PBE predicts that PdNiAuZn in F-43m has a mean carrier speed at the Fermi energy of 4.999 10⁵ m/s.